Simulation summary

HSE06 gives a P-on-O substitution in alpha-tellurium dioxide [P41212, No. 92] (12.5% P doping) a theoretical largest spacing between adjacent energy levels near the Fermi level of 1.085 eV and a theoretical E_LUMO − E_HOMO of 0.000 eV. In experiments on undoped TeO2 (P41212), the optical gap is 3.5 eV.
PBEsol gives a neutral missing Al atom (site 2 of 2) in ordered Ga0.4Al0.6N [C2/m, No. 12] (40-atom host supercell, chemical potentials taken from the elemental phases) a formation energy E_f of 7.24 eV.
HSE06 gives a Si-on-Ge substitution (3-fold site) in Co2Hf3Ge4 [C2/m, No. 12] (1/16 substitution) (remark: doubtful: the cells may be in different spin or electronic states, so their differences needn't come from the stated change) a substitutional energy of -3.59 eV.
r²SCAN gives a Sb-on-Pd substitution in TaPd2 [Immm, No. 71] (1/18 substitution) a substitutional energy of 0.79 eV.
PBEsol gives the (001) facet of CoTi2Se4 [C2/m, No. 12] (10.7 Å thick film) a net magnetic moment μ of 0.07 Bohr magnetons per atom.
LDA predicts that a Re-on-Mn substitution (site 1 of 2) in MgMn5O8 [I-4m2, No. 119] (1/10 substitution) (remark: not the ground state; doubtful: it includes the strain energy of another functional's geometry) has a substitutional energy of 3.26 eV.
LDA predicts that a P-on-Se substitution (next to 1 Ca, 4 Mg and 1 Mn) in CaMg2MnSe4 [Fmmm, No. 69] (1/16 substitution) has a theoretical largest spacing between adjacent energy levels near the Fermi level of 0.543 eV and a theoretical E_LUMO − E_HOMO of 0.000 eV.
mTASK gives Ir substituting for Pt in TiMnPtAl [F-43m] (1 in 8) (remark: doubtful: the moment doesn't fit the electron count, so bands are partly filled on this k-mesh) a total spin moment per cell of 30.33 μB and a maximum local spin moment of 4.311 μB.
HSE06+D3 gives a Te-on-I substitution in CaI2 (calcium iodide) [R-3m, No. 166] (1/24 substitution) a theoretical largest spacing between adjacent energy levels near the Fermi level of 2.744 eV, a theoretical E_LUMO − E_HOMO of 1.484 eV and a total spin moment per cell of 1 μB. Experiment gives undoped CaI2 (P-3m1) a band gap of 6.0 eV.
HSE06 predicts that Mg2TiAu3 [P4/mmm, No. 123] has a N(E) within ~0.2 eV of E_F of 0.356 states/eV per atom, a spin polarisation of the electronic states near the Fermi level of 3.78 % and a maximum local spin moment of 1.016 μB.
PBEsol gives the (11-20) facet of Ti4InSiC2 [P-6m2, No. 187] (6.1 Å thick film) a work function of 3.31 eV.
HSE06 predicts that the (10-11) facet of SrTiO3 (strontium titanium oxide) [R-3, No. 148] (8.9 Å thick film) has a mean nearest-neighbour distance of 1.953 Å, a film thickness (nucleus to nucleus) of 8.529 Å and a closest atom–atom distance of 1.743 Å.
r²SCAN+D3(BJ) predicts that neutral interstitial Mg in Mg3CdZn2O6 [C222, No. 21] (24-atom host supercell, chemical potentials taken from the elemental phases) has a formation energy E_f of 2.28 eV.
r²SCAN+SOC predicts that a neutral H interstitial in NaIrPb2O6 [R3, No. 146] (40-atom host supercell, chemical potentials taken from the elemental phases) (remark: doubtful: it includes the strain energy of another functional's geometry) has a formation energy E_f of -0.81 eV.
BEEF-vdW predicts that the (010) surface of YNbO4 [P2/c] (16.2 Å film) (remark: doubtful: it includes the strain energy of another functional's geometry) has an E_surf of 1.19 J/m².
DD-r²SCANH gives a F-on-O substitution (site 1 of 2) in Rb4RhO5 [I4, No. 79] (1/15 substitution) (remark: doubtful) a theoretical largest spacing between adjacent energy levels near the Fermi level of 1.224 eV.